Simulation summary

r2SCAN+SOC predicts that Co1 Pt1 Y2 [P4/mmm, no. 123] has a DOS within ~0.2 eV of EF of 0.436 states/eV per atom, a largest single-site spin moment (m_max) of 1.518 Bohr magnetons and a max. abs. orbital moment on a single atom of 0.056 Bohr magnetons. TASK predicts that Re1 S1 Te1 [Cm, no. 8] has a DOS within ~0.4 eV of EF of 0.257 states/eV per atom. PBEsol predicts that Cu3 Nb1 V2 [P4/mmm, no. 123] (same cell size and shape as V2NbIr3) has a bulk modulus B0 of 124 GPa. DD-RSH-CAM predicts that B1 Cl5 Ge1 H3 P1 Si1 [P21/m, no. 11] (at a pressure of 1 GPa) has a calculated band-gap energy of 5.53 eV.